DFT results

DFT-HSE06 gives ordered Al0.25Ga0.75N in P-43m, no. 215 (remark: doubtful: it includes the strain energy of another functional's geometry) a formation energy referenced to the F-43m phases of GaN and AlN of 0.940 meV per atom.